Calculated properties

Within r2SCAN, an O atom (bonded to 3 Ga; 2.76 Å from the defect) (the higher in coupling of 2 such) at an O vacancy holding one H (charge -1; as H on metal; the missing O was bonded to 3 Ga; nearest metals Ga at 1.6 Å, Ga at 2.1 Å, Ga at 2.2 Å, Zn at 3.2 Å and Ga at 3.6 Å) in amorphous Ga-Zn-O with Ga:Zn = 5:1 (remark: such values missed their lab check; a learned potential made the glass; metals trap two of the electrons) is found to have a quadrupole coupling C_Q of ¹⁷O of 5.94 MHz and a field-gradient asymmetry η of 0.12.